germanium (100) surface in the 2×1 reconstruction with one hydrogen atom bonded to each dimer atom, O atom (in HO3Ru; bonded to Ru) of reacted RuO4 (split into GeHO3Ru (with GeH from the slab, on Ge) and O (on Ge)), adsorbate coverage of 0.78 per nm² by r2SCAN+rVV10 (remark: other products may be lower) -> bond length d(O-Ru) 1.66 Å, height above the topmost non-hydrogen atom of the adsorbate-free surface 0.3 Å
W(110), with half a layer of O in threefold hollows (2×1), O atom (in O2Ru; bonded to Ru, and to 3 W of the surface) of reacted RuO4 (split into O2Ru (on W) and 2 × O (on W)), coverage 0.88 per nm² by r2SCAN+rVV10 (remark: other products may be lower) -> bond length d(O-Ru) 2.12 Å, shortest O–W_surf bond distance 2.08 Å, longest O–W bond length to the surface 2.15 Å, height above the topmost non-hydrogen atom of the adsorbate-free surface 0.2 Å